Formula & Case & Method & Remark & one third of the trace of the optical dielectric tensor \\
\hline
O-deficient, N-doped tetragonal Hf0.5Zr0.5O2 (P42/nmc) with 9.38% N on anion sites and 4.69% compensating vacancies on O sites & σ = 0, single SQS configuration, Hf16Zr16O55N6 & r2SCAN+rVV10 & not checked against measurements & 5.22 \\
charge-compensated Sc-doped tetragonal Hf0.5Zr0.5O2 (P42/nmc) with Sc on 6.25% of cation sites and vacancies on 1.56% of O sites & +2% biaxial strain relative to the polar phase's (111) plane, lowest-energy orientation for this phase, one Hf15Zr15Sc2O63 SQS cell & DFT-LDA & not checked against measurements; the tetragonal cell is distorted, and is tetragonal only on average & 5.29 \\
charge-compensated Sm-doped tetragonal Hf0.5Zr0.5O2 (P42/nmc) with Sm on 18.8% of cation sites and vacancies on 4.69% of O sites & σ = 0, single SQS configuration, Hf13Zr13Sm6O61 & r2SCAN meta-GGA & not checked against measurements; the tetragonal cell is distorted, and is tetragonal only on average; nearer to cubic than to tetragonal & 4.75 \\
charge-compensated Gd-doped tetragonal HfO2 (P42/nmc) with Gd on 6.25% of cation sites and vacancies on 1.56% of O sites & +1% biaxial strain relative to the polar phase's (001) plane, lowest-energy orientation for this phase, one Hf30Gd2O63 SQS cell & DFT (PBEsol) & not checked against measurements; the tetragonal cell is distorted, and is tetragonal only on average & 4.84 \\
monoclinic (P21/c) HfO2 with Y on 12.5% of the cation sites and compensating vacancies on 3.12% of the O sites, with the dopants filling adjacent cation planes in turn, normal to the polar phase's a axis & unstrained Hf28Y4O62 supercell & DFT-LDA & not checked against measurements & 4.83 \\
P21/c monoclinic HfO2 with 12.5% Al and 6.25% Ce cation-site substitution and 3.12% compensating O-site vacancies & σ = 0, single SQS configuration, Hf26Al4Ce2O62 & r2SCAN meta-GGA & not checked against measurements & 4.53 \\
6.25 cat.% Ge-doped tetragonal Hf0.5Zr0.5O2 (P42/nmc) with 1.56% uncompensated O vacancies per O site & σ = 0, single SQS configuration, Hf15Zr15Ge2O63 & HSE06 hybrid DFT & not checked against measurements; the tetragonal cell is distorted, and is tetragonal only on average & 4.57 \\
monoclinic ZrO2, space group P21/c, with Ba on 6.25% and W on 6.25% of cation sites & σ = 0, single SQS configuration, Zr28Ba2W2O64 & r2SCAN+rVV10 & not checked against measurements & 4.88 \\
tetragonal P42/nmc Hf0.5Zr0.5O2 with Lu and Ta substituting 6.25% and 6.25% of the cations, respectively & σ = 0, single SQS configuration, Hf14Zr14Lu2Ta2O64 & DFT-LDA & not checked against measurements & 5.41 \\
t-phase (P42/nmc) HfO2 with an uncompensated O-vacancy concentration of 6.25% of O sites & unstrained Hf32O60 supercell & r2SCAN+rVV10 & not checked against measurements; the tetragonal cell is distorted, and is tetragonal only on average & 5.73 \\
tetragonal (P42/nmc) Hf0.5Zr0.5O2 & clamped to the polar phase's (101) plane at 0% biaxial strain, in its own lowest orientation, one quasi-random Hf16Zr16O64 cell & r2SCAN+rVV10 & not checked against measurements & 4.93 \\
polar orthorhombic (Pca2_1) HfO2, La on 6.25% of cation sites, Si on 3.12% of cation sites, compensating O vacancies on 1.56% of O sites & σ = 0, single SQS configuration, Hf29La2SiO63 & HSE06 hybrid DFT & not checked against measurements; a more distorted form of the stress-free polar phase is lower & 4.32 \\